{"compound": "Zn3MnS4", "space_group": "P-43m", "method": "r2SCAN", "formation energy per atom [eV per atom]": -1.00}
{"compound": "SrIn4Se7", "space_group": "Pmn21", "method": "r2SCAN+rVV10", "formation energy per atom [eV per atom]": -0.92}
{"compound": "Ba2Ag2CuMgF14", "space_group": "C2/c", "method": "r2SCAN", "formation energy per atom [eV per atom]": -2.58}
{"compound": "CsKPoO3", "space_group": "P-3m1", "method": "r2SCAN", "formation energy per atom [eV per atom]": -1.44}